Computed values

We ran PBE+D3(BJ) on a sheet of Bi3SbTe6 (Pm) (1 layer) and found that its computed VBM–CBM gap is 0.93 eV.
We ran DFT (r2SCAN) on an In-for-Sn substitution (InSn) in zinc blende Sn0.5Ge0.5 (with 6.25% indium) (remark: doubtful) and found that its DOS near E_F (about ±0.4 eV) is 0.114 states/eV per atom.
When a neutral vacant As site (VAs) (site 1 of 4) in trigonal Al3As2Sb (P3m1, #156) (simulation box of 36 atoms) is calculated with DFT (LDA) (remark: doubtful), the total spin magnetic moment of the cell is 0.249 μ_B and the maximum site-projected spin moment is 0.061 μ_B.
When the (100) surface of NiFe (Pmmn) (3.8 Å film) is calculated with PET-OMat-S (machine-learned potential), the surface formation energy is 2.34 J/m2.
When trigonal EuInCdSb2 (P3m1, #156) is calculated with LDA (VWN), the computed VBM–CBM gap is 0.00 eV.
When a (100) slab of low cristobalite (SiO2) (slab thickness = 5.1 Å) is calculated with DFT (PBE), the valence band maximum below the vacuum level is 8.51 eV. In experiments on SiO2 (amorphous), the ionisation energy is 9.4 eV.
We ran DFT (LDA) on an Al-for-Si substitution (AlSi) in cubic CoNi3Si8 (Pm-3m, #221) (with 12.5% aluminum) (remark: doubtful) and found that its DOS near E_F (about ±0.4 eV) is 0.220 states/eV per atom.
When trigonal In2GaP3 (P3m1, #156) is calculated with DFT (PBEsol), the lattice parameter a is 4.049 Å and the lattice parameter c is 19.89 Å.
We ran DFT (PBEsol) on orthorhombic AlW2(001) surface (Fmmm, #69) (slab thickness = 6.5 Å) and found that its mean nearest-neighbour (NN) spacing is 2.656 Å, its film thickness measured between the outermost atomic centers is 4.275 Å and its shortest nearest-neighbor distance is 2.656 Å.
When a Br-for-Te substitution (BrTe) in a sheet of Y2Te2Se (1-in-14 replacement) is calculated with r²SCAN+D3(BJ)-ATM, the computed largest gap near E_F is 1.005 eV and the computed energy gap between occupied and unoccupied states is 0.000 eV.
When As substituting for S (site 4 of 4) in TaWS4 (P-3m1) (12.5% As) is calculated with DFT (LDA), the DOS near E_F (about ±0.4 eV) is 0.325 states/eV per atom.
When a sheet of In2SeS (R3m) (4 layers) is calculated with PBE+D3(BJ), the cleavage energy E_cl is 0.31 J/m2.
We ran SCAN on tetragonal LiBeAs(100) surface (P4/nmm, #129) (slab thickness = 7.5 Å) (remark: doubtful: it includes the strain energy of another functional's geometry) and found that its surface formation energy is 0.66 J/m2.
We ran PBE+D3(BJ) on a nanosheet of orthorhombic ZrGeTe4 (Cmc21, #36) (layer number N = 1) and found that its valence band maximum below the vacuum level is 4.61 eV.
We ran PBE+D3 on the (11-20) surface of In2Ga2P3As (R3m) (6.1 Å film) and found that its electron affinity (EA) is 4.69 eV.
When TiNbO4 (I-4m2) is calculated with DFT (r2SCAN), the lattice parameter a is 3.905 Å, the lattice parameter c is 9.758 Å, the mass per unit volume is 4.569 g/cc, the mean nearest-neighbour (NN) spacing is 1.997 Å and the shortest nearest-neighbor distance is 1.995 Å.